At the PBEsol, with the gap widened to HSE06's level, AlGeO₃ (P3̄1m, No. 162) shows an optical dielectric constant ε∞ with the gap opened to match HSE06 of 3.2 and a static permittivity εs (HSE06-corrected band gap) of 7.9. According to PBEsol, with the gap widened to HSE06's, CuZn₂AlTe₄ (I4̄, No. 82) (carriers: electrons) has an optical dielectric constant ε∞ with the gap opened to match HSE06 of 7.8 and a static permittivity εs (HSE06-corrected band gap) of 10.0.